rhombohedral ordered Sc₀.₅In₀.₂₅Al₀.₂₅N (R3̄m), uniaxial strain ε = +1% along [0001]
functional: PET-OMat-S (machine-learned potential)
V/N: 11.2 Å³ per atom

rhombohedral Co₃PtGeSi₃ (R3), (0001) in-plane biaxial strain of +2.4%, no out-of-plane cell relaxation
functional: DFT-PBE
average nearest-neighbor distance: 2.364 angstrom
d_min(Co–first shell): 2.337 angstrom
maximum distance from Co to its first-shell neighbors: 2.918 angstrom

β-Y2Si2O7 (C2/m)
functional: DFT-PBEsol
electron band mass: 0.51 m_0

cubic MgNb₃ (Pm3̄m)
functional: DFT-PBEsol
D(E) averaged from about 0.2 eV below to about 0.2 eV above EF: 1.348 states/eV per atom
energy relative to the Pm3̄n phase: 9.470 meV per atom

tetragonal BaCuSnSe₄ (I4mm)
functional: SevenNet-l3i5 (machine-learned potential)
lowest zone-center optical phonon frequency (negative if imaginary): 21.03 cm-1

PbAlS2F (P4/mmm)
functional: revPBE
theoretical Eg: 0.41 eV

monoclinic SrSc₂ZrO₆ (P2₁/c)
functional: MACE-MPA-0 (machine-learned potential)
lowest zone-center optical phonon frequency (negative if imaginary): -65.64 cm-1

orthorhombic ordered Hf₀.₂Zr₀.₈N (Immm)
functional: MACE-MPA-0 (machine-learned potential)
ΔEf: -1.76 eV/atom